First-principles data

## Ca₃CdO₄ [Pmmm]
DFT (LDA) results
remark: doubtful
orientationally averaged effective hole mass (harmonic average): 0.982 m₀